First-principles data

CuHg2InTe4 in Cm, No. 8, +3.6% biaxial strain parallel to (010); DFT (PBEsol); volume: 33.2 Å³/atom
BaSrCu4O4 in I-4m2, No. 119; r2SCAN meta-GGA; computed band gap: 1.98 eV
AlInO2 in I4mm, +2% uniaxial strain along [110], other dimensions held; r2SCAN meta-GGA (remark: without LO-TO splitting); highest zone-center phonon frequency: 622 cm-1
CSi9 in I-4, No. 82; r2SCAN meta-GGA; hole mass (harmonic mean over directions): 0.339 m_e
Cs3RbAu2Bi2 in Pm, No. 6; r2SCAN meta-GGA; hole mass (harmonic mean over directions): 1.312 m_e
BaSrAu2Ga2Sn4 in Amm2; PET-OMat-S (machine-learned potential) (remark: without LO-TO splitting); highest zone-center phonon frequency: 188 cm-1
Hf4ZrS9Te in P3m1, +3% uniaxial strain along [11-20], other dimensions held; r²SCAN+D3(BJ) (remark: without LO-TO splitting); highest zone-center phonon frequency: 339 cm-1
Y3TaS7 in Cmcm, No. 63; MACE-MPA-0 (machine-learned potential); formation energy: -1.61 eV/atom